Computed values

CaRhPtGa2 (P4/nmm) by MACE-MPA-0 (machine-learned potential) -> elastic modulus C$_{44}$ 25.98 GPa, isotropic Poisson ratio (VRH) 0.369, longitudinal wave velocity of the polycrystalline aggregate 3.735 km s⁻¹, transverse acoustic velocity v$_{T}$ in polycrystalline form 1.701 km s⁻¹, Debye characteristic temperature from elastic data 214.2 K